According to r2SCAN, tetragonal WHf₂Si₂(100) (P4/mbm, tetragonal) (9.9 Å thick film) has a computed energy gap of 0.00 eV.

According to HSE06, the (110) surface of YZrN2 (P4/mmm) (9.4 Å film) has a computed energy gap of 0.00 eV.

At the HSE06 level, tetragonal Ba₂SO (P4̄m2, tetragonal) shows a computed energy gap of 3.28 eV.

According to PBEsol, orthorhombic ZnAu₄Ge (Fddd, orthorhombic) has a computed energy gap of 0.00 eV.

At the r2SCAN level, trigonal ordered GaP₀.₅Sb₀.₅(112̄0) (P3m1, trigonal) (6.1 Å thick film) shows a computed energy gap of 0.79 eV.

At the HSE06 level, orthorhombic BiHf₂Sc₂As (Imma, orthorhombic) shows a computed energy gap of 0.00 eV.

According to HSE06, AgO (P42/mmc) has a computed energy gap of 0.00 eV. In the lab, AgO (monoclinic, P21/c) shows a band gap of 0.7 eV.

According to HSE12s, monoclinic MoWS₃Se (P2/m, monoclinic) has a computed energy gap of 1.36 eV.

According to PBEsol, a slab cut parallel to the (110) plane of ZnW₂Ti₃ (thickness: approx. 9 Å) has a computed energy gap of 0.00 eV.

According to HSE06, a (110) slab of tetragonal cadmium sulphide (CdS) (P4₂/mnm, tetragonal) (17.5 Å thick film) has a computed energy gap of 0.19 eV. In experiments on bulk CdS (P63mc), the band gap is 2.42 eV (bulk).

At the GW (G0W0@r²SCAN) level, LaBiO2Br2 (P4mm) shows a computed energy gap of 3.32 eV.

At the HSE06 level, a two-dimensional (2D) nanosheet of monoclinic GeSbTe₃ (P2₁/m, monoclinic) (2 monolayers) shows a computed energy gap of 0.00 eV.

At the GLLB-SC level, Sn2CdHgSe4 (Pm) shows a computed energy gap of 1.10 eV.

According to HSE06, orthorhombic NiVSi (Pnma, orthorhombic) has a computed energy gap of 0.00 eV.

According to HSE06, a slab cut parallel to the (001) plane of germania (GeO₂) (thickness: approx. 10 Å) has a computed energy gap of 4.39 eV.

At the HISS level, a (010) slab of orthorhombic copper germanium selenide (Cu₂GeSe₃) (Cmc2₁, orthorhombic) (10.1 Å thick film) shows a computed energy gap of 1.66 eV. In the lab, bulk Cu2GeSe3 (diamond type) shows a band gap of 0.8 eV.